Computed values

- bixbyite yttrium oxide, oxygen–yttrium divacancy, charge -1, on the Y site with 6 O at 2.25 to 2.33 Å, atom: Y with 5 O at 2.14 to 2.28 Å, 2.5 Å from the defect: r2SCAN ground-state q_Bader(Y) 2.16 e, Δq_Bader(Y) relative to the pristine bulk -0.04 e